Calculated properties

compound & symmetry & case & functional & result \\
\hline
ordered SnW0.5Mo0.5S4 & Pmm2 & uniaxially strained by +3% along [100] & PBE+D3(BJ) & mean density of states in a window of roughly ±0.4 eV centred on EF 0.308 states/eV per atom; strain energy per atom 5.960 meV atom⁻¹; σ (uniaxial, tension positive) 3.288 GPa \\
Mo1 N2 Ti1 & P3m1 & - & PBE & mean density of states in a window of roughly ±0.4 eV centred on EF 0.405 states/eV per atom \\
CaCl2-type VO2 & - & - & PBE & mean density of states in a window of roughly ±0.4 eV centred on EF 0.545 states/eV per atom; spin polarization ratio near the Fermi energy 85.44 %; maximum site-projected spin moment 1.051 μ_B; relative total energy (C2/m phase taken as zero) 24.15 meV atom⁻¹ \\
C5 Ge1 Si4 Sn2 & Pm & uniaxially strained by +2.4% along [100] & PBEsol & mean density of states in a window of roughly ±0.4 eV centred on EF 0.098 states/eV per atom; strain energy per atom 4.509 meV atom⁻¹; σ (uniaxial, tension positive) 4.628 GPa \\